| compound | symmetry | theory | remark | result |
|---|---|---|---|---|
| MgSnO3 | P4/mbm, tetragonal | GGA-PBEsol | - | formation energy -1.85 eV per atom |
| ZrSn2S4Se2 | C2/m, monoclinic | r²SCAN+D3(BJ) | - | formation energy -0.88 eV per atom |
| In3GaAs2Sb2 | Fmm2, orthorhombic | PET-MAD-S 1.6 (machine-learned potential) | - | volume 30.0 Å³ per atom |
| Ag6SeO6 | R-3, rhombohedral | SevenNet-0 (machine-learned potential) | doubtful: it relaxed to a cell whose proportions differ from the given one's by over 8% | elastic constant C44 20.98 GPa; Poisson's ratio (Hill average) 0.427; longitudinal speed of sound in a polycrystal 3.141 km/s; transverse speed of sound in a polycrystal 1.120 km/s; elastic Debye temperature 154.8 K |